First-principles data

When Cu₂Ge₂AsP₃ (C2, #5) (T = 300 K) is calculated with r2SCAN, the percentage ratio of third-order to harmonic forces under classical thermal sampling is 20, the four-phonon share of heat-carrying phonon scattering in per cent is 9 and the Wigner coherence term as a percentage of total κL is 1.
When BiCu₂O₂(PO₄) (Pnma, #62) (T = 300 K) is calculated with r2SCAN, the percentage ratio of third-order to harmonic forces under classical thermal sampling is 15, the four-phonon share of heat-carrying phonon scattering in per cent is 15 and the Wigner coherence term as a percentage of total κL is 15.